| Formula | System | Theory | Result |
|---|---|---|---|
| first transition state in the aqueous cleavage of the Si-Ge bond of Si(OH)2-Ge on an edge of a ten-atom cage cut from silicon and capped with H, as on a (100) face, with Si elsewhere (a cluster model of SiGe) by F⁻ | 3 further explicit waters, etchant at 1 mol/L, associative path; at this point: Si-F forms | ωB97M-V/SMD//B3LYP-D4 | Si(central)–Ge(leaving) Wiberg index 0.82; IAO charge on the central Si atom 1.22 e; leaving-germanium IAO charge -0.19 e; WBI(Si–F, forming) 0.18 |
| Int-1 on the aqueous F⁻ pathway breaking the Si-Ge bond of the cluster Si(GeH$_3$)(OH)$_2$-GeH$_3$ (model of SiGe) | 4 further explicit waters, etchant at 1 mol/L, associative path; at this point: adduct | ωB97M-V/SMD//B3LYP-D4 | Si(central)–Ge(leaving) Wiberg index 0.73; IAO charge on the central Si atom 1.33 e; leaving-germanium IAO charge -0.01 e; Si–F Wiberg index for the newly created bond 0.41 |
| second transition state for Si–Ge bond cleavage by aqueous F⁻ in the SiGe cluster model Si(GeH$_3$)(OH)$_2$-GeH$_3$ | no further explicit waters, etchant at 1 mol/L, associative path; at this point: Si-Ge breaks | ωB97M-V/SMD//B3LYP-D4 | Si(central)–Ge(leaving) Wiberg index 0.35; IAO charge on the central Si atom 1.50 e; leaving-germanium IAO charge -0.28 e |
| the second transition state in the aqueous cleavage of the Si-Ge bond of Si(OH)2F-GeH3 (a cluster model of SiGe) by HF | 3 further explicit waters, etchant at 1 mol/L, associative path; at this point: Si-Ge breaks | ωB97M-V/SMD//B3LYP-D4 | Si(central)–Ge(leaving) Wiberg index 0.20; IAO charge on the central Si atom 2.00 e; leaving-germanium IAO charge -0.37 e |
| first transition state in the aqueous oxidation of the Si-Ge bond of SiH3-GeH3 (a cluster model of SiGe) by H2O2 with F⁻ | 3 further explicit waters, etchant at 1 mol/L, its parts already together, multistep oxidation; at this point: Si-O forms and 2 H transfers | ωB97M-V/SMD//B3LYP-D4 | Si(central)–Ge(leaving) Wiberg index 0.99; IAO charge on the central Si atom 0.50 e; leaving-germanium IAO charge 0.20 e; WBI(Si–O, forming) 0.18 |
| intermediate in the aqueous oxidation of the Si-Ge bond of SiH(GeH3)2-GeH3 (a cluster model of SiGe) by H2O2 with HF | 3 further explicit waters, etchant at 1 mol/L, its parts already together, multistep oxidation; at this point: adduct | ωB97M-V/SMD//B3LYP-D4 | Si(central)–Ge(leaving) Wiberg index 0.90; IAO charge on the central Si atom 0.50 e; leaving-germanium IAO charge 0.19 e; Si–O Wiberg index for the newly created bond 0.41 |
| the intermediate in the aqueous oxidation of the Si-Ge bond of SiH2(OH)-GeH3 (a cluster model of SiGe) by H2O2 with HCl | 3 further explicit waters, etchant at 1 mol/L, its parts already together, multistep oxidation; at this point: adduct | ωB97M-V/SMD//B3LYP-D4 | Si(central)–Ge(leaving) Wiberg index 0.96; IAO charge on the central Si atom 0.83 e; leaving-germanium IAO charge 0.18 e |
| Int-1 on the aqueous F⁻ pathway breaking the Si-Ge bond of the cluster Si(OH)$_3$-Ge(GeH$_3$)$_3$ (model of SiGe) | 3 further explicit waters, etchant at 1 mol/L, associative path; at this point: adduct | ωB97M-V/SMD//B3LYP-D4 | Si(central)–Ge(leaving) Wiberg index 0.64; IAO charge on the central Si atom 1.71 e; leaving-germanium IAO charge -0.30 e; Si–F Wiberg index for the newly created bond 0.47 |